DFT results

| formula | symmetry | case | method | result |
|---|---|---|---|---|
| antiperovskite Ba3SnO | Pm-3m | - | r2SCAN+rVV10 | density 5.65 g/cm³; energy above competing phases -69 meV/atom; cohesive energy 4.27 eV/atom; states at Fermi level 0.02 per eV per atom |
| alpha-strontium cyanamide | Pnma | - | HSE06 hybrid DFT | calculated band gap 4.90 eV |
| trigonal SrPa2O6 | P-3m1 | - | r2SCAN meta-GGA | density 8.50 g/cm³; energy above competing phases -100 meV/atom; cohesive energy 7.35 eV/atom |
| monoclinic lithium magnesium germanate | P2/c | - | r2SCAN meta-GGA | formation energy -2.33 eV per atom |
| LaPd3Au2 | P6/mmm | - | r2SCAN meta-GGA | centre of the filled Au d states -4.73 eV |
| LaRhZn2 | Pnma | no spin | r2SCAN meta-GGA | density 7.87 g/cm³; cohesive energy 3.71 eV/atom; states at Fermi level 0.231 per eV per atom |
| tetragonal Ba3Fe2F10 | I4/mmm | - | r2SCAN meta-GGA | volume 15.6 Å³ per atom |
| TlY2AsSe2 | R-3m | - | r2SCAN+rVV10 | calculated band gap 0.20 eV |
| LiScHfO4 | I-4m2 | - | HSE06 hybrid DFT | calculated band gap 5.50 eV |
| CaGaGeH | P3m1 | - | DFT (PBE) | formation energy -0.43 eV per atom |
| rhombohedral lanthanum gallate | R-3c | - | DFT (PBE) | formation energy -2.64 eV per atom |
| rhombohedral Mg3Mn4O8 | R-3m | - | r2SCAN+U | net magnetic moment 0.00 μB per atom |
| Bi2HgO2S2 | C2/m | - | r2SCAN+D4 | density 8.18 g/cm³; energy above competing phases -3 meV/atom |
| tetragonal Ba5Tl2Bi | I4/mcm | - | r2SCAN+rVV10 | density 6.34 g/cm³; cohesive energy 2.98 eV/atom; states at Fermi level 0.67 per eV per atom |
| tetragonal VMo3Si8 | P4/mmm | - | r2SCAN meta-GGA | net magnetic moment 0.02 μB per atom |
| LaFe3Co2 | P6/mmm | - | DFT (PBE) | calculated band gap 0.00 eV |
| tetragonal BaSm2PtO5 | P4/mbm | - | DFT (PBE) | formation energy -2.62 eV per atom |
| Ni6Ge2P | I4/mmm | - | r2SCAN meta-GGA | net magnetic moment 0.00 μB per atom |
| triclinic TlAlSi2S6 | P1 | - | r2SCAN+rVV10 | bulk modulus 33 GPa |
| hexagonal Cs3Zn4Sb5O18 | P-62c | - | r2SCAN+rVV10 | shear modulus 24 GPa; Young's modulus 63 GPa |
| rhombohedral Sm4MgNi2B6 | R-3m | - | r2SCAN meta-GGA | formation energy -0.48 eV per atom |
| monoclinic trisodium borate | P21/m | - | HSE06 hybrid DFT | calculated least direct gap 4.20 eV |
| tetragonal AlPaO4 | I41/amd | - | r2SCAN meta-GGA | formation energy -3.61 eV per atom |
| rhombohedral Co2Ir7Al10 | R-3m | - | r2SCAN meta-GGA | formation energy -0.87 eV per atom |